At the HSE06 hybrid DFT level, Hf2CSe MAX phase ((0001) plane strained biaxially by +0.8%) shows a theoretical band gap of 0.0 eV.
According to optB86b-vdW, monoclinic C3 Nb5 Ta1 Te6 (Cm) has a theoretical band gap of 0.0 eV.
According to HSE06 hybrid DFT, hexagonal Ga1 V1 Zn1 (P63/mmc) (3 GPa) has a theoretical band gap of 0.0 eV.
At the TM level, Ta2Ru4NiPt (P4/mmm) shows a theoretical band gap of 0.0 eV.
At the HSE06 hybrid DFT level, hexagonal Pb3 Ti5 (P63/mcm) ([0001] axis strained uniaxially by +2.4%) shows a theoretical band gap of 0.0 eV.
According to HSE06+D3, tetragonal Ag1 H4 N1 Te4 W1 (I-4) has a theoretical band gap of 1.1 eV.
According to DFT (PBEsol), MnP-type VS ([100] axis strained uniaxially by -0.8%) has a theoretical band gap of 0.0 eV.
At the DFT (PBEsol) level, BeCaO2 (I-42d) (+0.5% biaxial strain in the (001) plane) shows a theoretical band gap of 4.8 eV.